Simulation summary

We ran HSEsol on monoclinic Ga2S3 (space group Cc) and found that its computed band gap is 2.95 eV. Experiment gives Ga2S3 (Cc) a band gap of 3.2 eV.

When CuMg2V2O8 (space group P2_1/c) is calculated with r2SCAN+rVV10, the energy of formation is -2.50 eV per atom.

When SrAl2Sb2O7 (space group R-3) is calculated with hybrid DFT (HSE06), the computed least direct gap is 4.77 eV.

When CaSiN2 (space group Cmce) is calculated with hybrid DFT (HSE06), the computed least direct gap is 3.42 eV. In experiments on CaSiN2 (orthorhombic, Pbca), the optical gap is 4.16 eV (powder, diffuse reflection spectrum).

When Dy5Co19P12 (space group P-62m) is calculated with DFT (r2SCAN), the energy of formation is -0.85 eV per atom.

When MnSnO4 (space group Cmmm) is calculated with r2SCAN+U, the largest atomic moment is 2.65 μB, the magnetisation is 0.00 T and the lead of parallel spins over the best other order is -4 meV per magnetic atom.

When LaThCo4 (space group R3m) is calculated with DFT (r2SCAN), the density is 10.21 g/cm³, the energy above competing phases is 107 meV/atom, the cohesive energy is 4.78 eV/atom and the states at Fermi level is 0.52 per eV per atom.

When alpha-SrCN2 (space group Pnma) is calculated with DFT (r2SCAN), the net moment is 0.00 μB per atom.

We ran r2SCAN+U on Na2Ni3O5 (space group P-1) and found that its volume is 9.6 Å³ per atom.

When K2HfO3 (space group P6_3/mcm) is calculated with G₀W₀@r2SCAN, before the exciton, the computed band gap by G0W0, before the exciton is 6.50 eV.

When the (2 1 1) facet of α-Nb2C (space group Pnma) is calculated with DFT (r2SCAN), the work function is 4.31 eV.

We ran r2SCAN+rVV10 on Ba2Sb2O7 (space group Imma) and found that its computed band gap is 1.90 eV.

When MnFeP2 (space group P21/m) (reaction: anode_Li) is calculated with the RPA on a reaction (on r2SCAN's orbitals, with some energies from r2SCAN) (remark: from its rivals), the mean voltage with Li down to 0.05 V by the RPA is 0.74 V.

When Rb4As2S5 (space group Cc) is calculated with r2SCANh, the computed least direct gap is 3.15 eV, the computed band gap with spin-orbit coupling is 3.03 eV, the density is 2.91 g/cm³ and the energy above competing phases is 26 meV/atom.

We ran r2SCANh on ScInS3 (space group Cmc21) and found that its net moment is 0.00 μB per atom.

We ran DFT (r2SCAN) on GeO (space group P212121) and found that its net moment is 0.00 μB per atom.